Q: What does RPBE//rev-vdW-DF2 give for the reaction 2 Mo((CH3)3CN)2(N(CH3)2)2(g) + 12 (CH3)3CNH2(g) → Mo2N(s) + 24 CH3CH2CH3(g) + 19/2 N2(g) (remark: this method missed its lab check, putting depositions too far uphill)?
A: The electronic reaction energy is -11.78 eV, the reaction free energy with each gas at 1 bar (200 °C) is -27.71 eV, the reaction free energy with each gas at 1 bar (300 °C) is -30.69 eV and the reaction free energy with each gas at 1 bar (400 °C) is -33.62 eV.